Compound	Symmetry	Theory	G [GPa]	Young's modulus [GPa]
PtCrO4	Cmmm, #65	r2SCAN+U	100	263